AM05 run on CaLi2In in Fm-3m, no. 225, in the unit cell of CaAu2In finished: computed electronic band gap = 0.00 eV
optB88-vdW run on AgIn4AlSe8 in P-42m, no. 111 (remark: doubtful: the gap is so narrow that the bands may be inverted) finished: direction-averaged hole mass m_h (harmonic mean) = 1.006 m_e